First-principles data

The reaction O-H* + O-SnBr3* → (O)2SnBr2* + HBr (later ligand exchange; following O-H* + SnBr4 → O-SnBr3* + HBr; the grafted Sn is bonded to one O and one OH of the surface) on hydroxylated rutile SnO₂(110) with 4.7 terminal OH and 4.7 bridging OH per nm² (1.29 nm² cell) was studied in ωB97M-V//r²SCAN+rVV10 (remark: r2SCAN+rVV10 missed its lab check on barriers; sensitive to the slab's thickness), where its energy barrier equals 1.14 eV, its reverse barrier from the adsorbed products equals 0.02 eV and its overall kinetic barrier for reaction and desorption (largest cumulative climb between any state and a later one) equals 1.41 eV.
Within HSE06-D3(BJ)//r²SCAN+rVV10, the ligand transfer F* + BCl3 → Cl* + BFCl2, which hands Cl to a top Al atom (originally bonded to 2 O and 2 F; already with 1 Cl in place of as many F) on fluorinated α-Al₂O₃(0001) with 10.2 F/nm² (1.37 nm² cell) (remark: r2SCAN+rVV10 missed its lab check on barriers; a lower path may exist; the saddle may be that of another motion; the starting surface has a lower form) is found to have an E(TS) − E(adsorbed state) of 2.43 eV, a transition state energy with respect to the separated reactants of 1.91 eV, a reverse barrier from the adsorbed products of 1.76 eV and an overall barrier height with desorption, max(E_j − E_i) for state j after state i of 2.43 eV.
Within r²SCAN+rVV10, the etch step ClF3(g) → ClF2 (near the surface, with no covalent bond to it) + F (on 1 Se), where the ClF2 is held as an anion (ClF3 breaking its Cl-F bond) on monolayer WSe2 (1.51 nm² cell) (remark: not checked against measurements) is found to have an E_act (adsorbed reactants → TS) of 0.23 eV, a TS energy relative to isolated reactants of -0.22 eV and a reverse barrier of 0.42 eV.
The etch step Cl2(g) → Cl (on its neighbour Ge) + Cl (on the site's own Ge), with the surface's Ge-Ge (the named bond) parted (the first reaction of Cl2 near the Ge-Ge chain bond of (*Ge)(*GeF)GeF2; once the site has reacted with 1 F2) on Ge(110) with a full layer of F, one on each top Ge atom (1.36 nm² cell) was studied in r²SCAN+rVV10 (remark: this method missed its lab check on barriers; another bond may react more easily), where its E(TS) − E(adsorbed state) equals 0.37 eV, its transition state energy with respect to the separated reactants equals 0.02 eV, its reverse barrier equals 2.54 eV and its largest cumulative energy rise between any state and a later one on the reaction pathway equals 0.37 eV.
Within rev-vdW-DF2//r²SCAN+rVV10, the etch step (*O)2SiF2 + HF(g) + MeOH(g) → (*O)SiF3 + *OH + CH3OH(g) (HF breaking the Si-O back bond, with MeOH as the proton's relay) on α-quartz SiO₂(0001) with a geminal silanol density of 9.7 nm⁻² (1.44 nm² cell) (remark: r2SCAN+rVV10 missed its lab check on barriers; a higher saddle may lie on the way; a lower path may exist) is found to have an E_act (adsorbed reactants → TS) of 1.66 eV, a TS energy relative to isolated reactants of 0.20 eV, a reverse barrier from the adsorbed products of 0.61 eV and an overall barrier height (greatest energy of any state above any preceding one, desorption steps included) of 1.66 eV.
Within ωB97M-V//r²SCAN+rVV10, the ligand transfer F* + GeCl4 → Cl* + GeFCl3, which hands Cl to the added Al atom (originally bonded to 5 F) on α-AlF3(01-12) with one added AlF3 unit (1.92 nm² cell) (remark: r2SCAN+rVV10 missed its lab check on barriers; a higher saddle may lie on the way; a lower path may exist; the barrier may be largely the molecule's release from another site) is found to have an E(TS) − E(adsorbed state) of 1.34 eV, a transition state energy with respect to the separated reactants of 0.64 eV and a reverse barrier from the adsorbed products of 0.41 eV.
Within RPBE//r²SCAN+rVV10, the etch step (*Si)(*SiH)2SiCl + HF(g) → (*Si)(*SiH)SiClF + *SiH2 (HF breaking the Si-Si chain bond) on (110)-oriented silicon in which every top surface atom carries one H atom (1.25 nm² cell) (remark: r2SCAN+rVV10 missed its lab check on barriers) is found to have an E_act (adsorbed reactants → TS) of 2.30 eV, a TS energy relative to isolated reactants of 2.22 eV and a reverse barrier of 1.43 eV.
The reaction Si-O + H2S → Si-SH + H-O of one molecule with one Si-O bond in amorphous HfSiO4 (at one 1.63 Å bond picked for a low transition state, with the attacked Si bonded to 4 O, and the leaving O to 1 Si and 1 Hf at an angle of 121° to the bond) was studied in r²SCAN on r²SCAN+rVV10 geometries (remark: barely checked against measurements; a learned potential made the glass; other bonds change too; probably about 0.2 eV too low, to judge by coupled cluster on molecules; the search is unsure in glasses with a metal; the highest of 2 saddles; includes the molecule's move from another atom, where it may react more easily), where its activation energy relative to the molecule's lowest-energy state next to the bond equals 1.61 eV.
The etch step (*Si)CH3 + H(g) → *Si• + CH4(g) (H• breaking the last C-Si back bond, from the C side; once the site has reacted with 2 H2) on 4H-SiC(0001̄):H (1 H per top C) (0.98 nm² cell) was studied in r²SCAN+rVV10 (remark: this method missed its lab check on barriers; a lower path may exist; on the hexagonally stacked one of this polytype's two terraces; semilocal DFT tends to lower or remove radicals' barriers), where its E_act (adsorbed reactants → TS) equals 0.24 eV, its TS energy relative to isolated reactants equals 0.16 eV and its overall barrier height (greatest energy of any state above any preceding one, desorption steps included) equals 0.24 eV.
Within RPBE//r²SCAN+rVV10, the etch step (*N)2(*NH)SiCl + HF(g) + H2O(g) → (*N)2(*NH)SiF + HCl(g) + H2O(g) (HF replacing Cl, with H2O as the proton's relay) on β-Si₃N₄(0001) surface with 6.0 Cl atoms and 6.0 NH groups per nm² (1.50 nm² cell) (remark: r2SCAN+rVV10 missed its lab check on barriers) is found to have an E_act (adsorbed reactants → TS) of 1.58 eV, a TS energy relative to isolated reactants of 1.63 eV, a reverse barrier from the adsorbed products of 2.40 eV and an overall barrier height (greatest energy of any state above any preceding one, desorption steps included) of 1.63 eV.
Within ωB97M-V//r²SCAN+rVV10, the ligand transfer F* + Si(CH3)4 → CH3* + SiF(CH3)3, which hands CH3 to a top Y atom (originally bonded to 3 O and 3 F) on fluorinated bixbyite Y2O3(111), with 3.1 F per nm² (1.94 nm² cell) (remark: r2SCAN+rVV10 missed its lab check on barriers; the reagent may bind far more strongly at the surface's O) is found to have an E(TS) − E(adsorbed state) of 2.92 eV and an overall barrier height with desorption, max(E_j − E_i) for state j after state i of 2.92 eV.
Within rev-vdW-DF2//r²SCAN+rVV10, the reaction NH3 → NH2* + H* (dissociative adsorption) on bare rutile TiO2(110) (1.15 nm² cell) (remark: r2SCAN+rVV10 missed its lab check on barriers; sensitive to the slab's thickness) is found to have a barrier height referenced to the adsorbed state of 0.77 eV, an E_TS relative to separated reactants of -0.51 eV and a reverse barrier of 0.02 eV.
The etch step (*C)2(*CH)CH + H(g) → (*C)2CH2 + *CH• (H• breaking the C-C dimer bond) on diamond(100)-(2×1), with one H on each dimer atom (1.01 nm² cell) was studied in ωB97M-V//r²SCAN+rVV10 (remark: r2SCAN+rVV10 missed its lab check on barriers; its electronic state is in doubt; semilocal DFT tends to lower or remove radicals' barriers), where its E(TS) − E(adsorbed state) equals 1.67 eV and its largest cumulative energy rise between any state and a later one on the reaction pathway equals 1.74 eV.
Within r²SCAN on r²SCAN+rVV10 geometries, the reaction Si-O + HBr → Si-Br + H-O of one molecule with one Si-O bond in a-Hf₂Si₂O₅N₂ (at one 1.67 Å bond picked as typical, with the attacked Si bonded to 2 O and 2 N, and the leaving O to 2 Si at an angle of 129° to the bond) (remark: barely checked against measurements; a learned potential made the glass; other bonds change too; probably about 0.2 eV too low, to judge by coupled cluster on molecules; the search is unsure in glasses with a metal; the highest of 2 saddles; includes the molecule's move from another atom, where it may react more easily) is found to have an activation energy relative to the molecule's lowest-energy state next to the bond of 0.11 eV.
The reaction H2O → OH* + H* (dissociative adsorption) on bare Nb(110) (1.23 nm² cell) was studied in r²SCAN+rVV10 (remark: this method missed its lab check on barriers), where its barrier height referenced to the adsorbed state equals 0.16 eV, its E_TS relative to separated reactants equals -0.69 eV and its reverse barrier equals 2.61 eV.
Within rev-vdW-DF2//r²SCAN+rVV10, the reaction O-H* + O-Zr(C5H5)(NMe2)2* → (O)2Zr(C5H5)(NMe2)* + HNMe2 (later ligand exchange; following O-H* + ZrCp(NMe2)3 → O-Zr(C5H5)(NMe2)2* + HNMe2; the grafted Zr is bonded to one O and one OH of the surface) on hydroxylated hexagonal La₂O₃(0001) surface with 10.0 OH/nm² (1.20 nm² cell) (remark: r2SCAN+rVV10 missed its lab check on barriers; may be largely strain; other bonds change too) is found to have an activation energy from the start of the reaction path of 0.18 eV and a reverse barrier from the adsorbed products of 0.40 eV.
The ligand transfer F* + TiCl4 → Cl* + TiFCl3, which hands Cl to a top Zr atom (originally bonded to 6 F; already with 1 Cl in place of as many F) on β-ZrF₄ (100) surface (1.54 nm² cell) was studied in HSE06-D3(BJ)//r²SCAN+rVV10 (remark: r2SCAN+rVV10 missed its lab check on barriers; a higher saddle may lie on the way; a lower path may exist), where its E(TS) − E(adsorbed state) equals 0.99 eV, its transition state energy with respect to the separated reactants equals 0.21 eV, its reverse barrier from the adsorbed products equals 0.60 eV and its overall barrier height with desorption, max(E_j − E_i) for state j after state i equals 1.02 eV.
Within r²SCAN+rVV10, the etch step HCl(g) → Cl (on 1 In) + H (on 1 P) (HCl splitting its H-Cl bond, starting over In and P) on clean InP(110) (1.47 nm² cell) (remark: not checked against measurements; no saddle was found; the barrier from the intact adsorbed state is unknown) is found to have an activation energy relative to the start of the reaction path of 0.00 eV.
Within RPBE//r²SCAN+rVV10, the reaction O-H* + O-Si(SiCl3)Cl2* → (O)2Si(SiCl3)Cl* + HCl (later ligand exchange; following O-H* + Si2Cl6 → O-Si(SiCl3)Cl2* + HCl; the grafted Si is bonded to two O and one OH of the surface; SiCl3 = trichlorosilyl) on (001) surface of monoclinic HfO₂, hydroxylated with 7.6 bridging OH per nm² (1.06 nm² cell) (remark: r2SCAN+rVV10 missed its lab check on barriers; the saddle covers only part of the step; the saddle may be that of another motion) is found to have an energy barrier of 1.37 eV.
Within r²SCAN+rVV10, the reaction SiCl4 → SiCl3* + Cl* (dissociative adsorption) on bare Pt(111) (1.07 nm² cell) (remark: this method missed its lab check on barriers; its electronic state is in doubt) is found to have a barrier height referenced to the adsorbed state of 0.02 eV, an E_TS relative to separated reactants of -0.64 eV, a reverse barrier of 1.05 eV and a max(E_j − E_i) over all states i and later states j of the reaction path of 0.02 eV.
The reaction GeH4(g) + NH2* → NH(GeH3)* + H2(g) (exchange with a surface group; the two bonds swap partners) at a surface Al atom on AlN(0001) with co-adsorbed H on surrounding sites (H on three top atoms in four, a neighbouring Al bears H, 1.00 nm² cell) was studied in ωB97M-V//r²SCAN+rVV10 (remark: not checked against measurements; a higher saddle may lie on the way; a lower path may exist; the surface rearranged as it relaxed), where its barrier height referenced to the adsorbed state equals 3.57 eV, its E_TS relative to separated reactants equals 2.70 eV and its reverse barrier from the adsorbed products equals 2.77 eV.
The reaction Ga(C2H5)3(g) → Ga(C2H5)2* + C2H5* (dissociative adsorption; Ga(C2H5)2 goes to the N atom and C2H5 to the In atom) at two bonded surface atoms (bare In and bare N) on clean InN(11-20) (1.40 nm² cell) was studied in HSE06-D3(BJ)//r²SCAN+rVV10 (remark: r2SCAN+rVV10 missed its lab check on barriers), where its barrier height referenced to the adsorbed state equals 0.27 eV, its E_TS relative to separated reactants equals -2.26 eV and its reverse barrier equals 0.39 eV.
Within r²SCAN+rVV10, the reaction OH* + H2S → SH* + H2O (surface group's replacement) on amorphous InGaZnO₄ with a surface OH density of 6.9 nm⁻² (1.16 nm² cell) (remark: not checked against measurements; a higher saddle may lie on the way; one patch of a glass that a learned potential made; other bonds change too; the saddle covers only a later part of the step) is found to have an E_act, referenced to an intermediate of 0.39 eV, a TS energy relative to isolated reactants of -0.57 eV and an overall kinetic barrier (largest E_later − E_earlier over all pairs of states, counting desorption) of 1.10 eV.
Within HSE06-D3(BJ)//r²SCAN+rVV10, the ligand transfer F* + Al(C2H5)3 → C2H5* + AlF(C2H5)2, which hands C2H5 to a top Mg atom (originally bonded to 5 F) on MgF2(110) (1.58 nm² cell) (remark: r2SCAN+rVV10 missed its lab check on barriers; a higher saddle may lie on the way; a lower path may exist) is found to have an E(TS) − E(adsorbed state) of 1.31 eV, a transition state energy with respect to the separated reactants of -0.54 eV, a reverse barrier from the adsorbed products of 0.56 eV and an overall barrier height with desorption, max(E_j − E_i) for state j after state i of 3.48 eV.